Computed values

| Formula | Symmetry | Method | Remark | net spin moment [μ_B/atom] |
|---|---|---|---|---|
| TiGa2 | #191 | WC | doubtful | 0.0 |